Computed values

Within DFT-r2SCAN, an In atom (bonded to 4 O at 2.04 to 2.09 Å) in amorphous oxide of In and Zn in the atomic ratio 5:1 (defect-free, melt-quenched sample 1) (remark: such values missed their lab check, which had only other elements; a learned potential made the glass) is found to have a quadrupole coupling C_Q of ¹¹⁵In of 167 MHz and a field-gradient asymmetry η of 0.38.

The reaction Zr(acac)* + F* + Hacac(g) → Zr(acac)2* + HF(g) at a top Zr atom (originally bonded to 6 F) on β-ZrF4 (-111) surface (periodic surface cell, 1.80 nm² in area) was studied in HSE06-D3(BJ)//r2SCAN+rVV10 (remark: not checked against measurements), where its reaction energy of the ligand's uptake equals -0.04 eV.

An isolated 1.76 nm thick (001) slab of TaAs in I41md (12 atomic layers thick, inequivalent surfaces, Ta termination on top) was studied in PBEsol on rescaled r2SCAN geometries, where its density of states at the Fermi level equals 0.431 states/(eV atom).

Zn on Al's site in GaAl7N8 in Cm (an ordered alloy, on the 2a site with 4 N neighbours at a mean 1.90 Å) was studied in DD-RSH-CAM (remark: a lower state may be missing; this method missed its lab check on levels), where its emission width at 300 K (electron capture at charge 0) equals 0.61 eV.